First-principles data

We ran r²SCAN on a neutral Rh vacancy in CaRh3O4 (Pm-3n) (32-atom cell) and found that its mean outward shift of the defect site's first shell of neighbours is 0.106 Å and its largest shift of a host atom is 0.153 Å.

We ran r2SCAN+rVV10 on a two-dimensional structure of ScGeBiTe4 (R3m, No. 160) (1L) (remark: doubtful) and found that its ionization potential is 6.0 eV.